Computed values

MACE-MPA-0 (machine-learned potential) run on ordered CdSe0.25Te0.75 (space group P3m1), +2% (0001) biaxial strain finished: energy relative to the unstrained cell = 5.529 meV/atom, mean in-plane stress, positive in tension = 1.232 GPa